Simulation summary

the aqueous oxidation of the Ge-Si bond of Ge(SiH3)2F-SiH3 (a cluster model of SiGe) by HO2⁻, 3 further explicit waters, etchant at 1 mol/L, multistep oxidation
functional: ωB97M-V/C-PCM//B3LYP-D4
remark: this method missed its lab check; the change with temperature is unreliable; ωB97M-V's barriers for Ge and SiGe are far above those from measured etch rates
log10 of the Eyring rate per bond in s⁻¹ (80 °C, 1 mol/L of etchant): 8.1

wet-etch step in which liquid water breaks the Si-H bond of the silicon model cluster Si(SiH$_{3}$)$_{3}$-H, 3 further explicit waters, in pure water, associative path
functional: LC-ωPBE-D3(BJ)/SMD//B3LYP-D4
remark: this method missed its lab check; the change with temperature is unreliable
log10 of the Eyring rate per bond in s⁻¹ (80 °C, in pure water): -10.2
log10 of the Eyring rate per bond in s⁻¹ (160 °C, in pure water): -7.5

hydrolytic cleavage of the indium–phosphorus bond of the InP model compound In(OH)$_{2}$(H$_{2}$O)-PH$_{2}$ by H2O in an aqueous medium, 4 further explicit waters, in pure water, hydrolysis
functional: ωB97M-V/C-PCM//B3LYP-D4
remark: this method missed its lab check; the change with temperature is unreliable; rough, as its top isn't a saddle; the metal has fewer neighbors than in many solids, so may react far more easily than its film; the metal may hold too few waters; ωB97M-V's barriers on metals are below measured ones
log10 of the Eyring rate per bond in s⁻¹ (80 °C, in pure water): -7.6
log10 of the Eyring rate per bond in s⁻¹ (160 °C, in pure water): -5.6

aqueous silicon nitride etch step in which water breaks the Si-N bond of the model cluster SiF$_{3}$-NHSiH$_{3}$ with the help of ethylene diamine, 3 further explicit waters, etchant at 1 mol/L, associative path
functional: ωB97M-V/C-PCM//B3LYP-D4
remark: this method missed its lab check; the change with temperature is unreliable; another path, with a much lower barrier, may be taken instead; ωB97M-V's Si-N barriers are far below those from measured etch rates
log10 of the Eyring rate per bond in s⁻¹ (80 °C, 1 mol/L of etchant): 6.4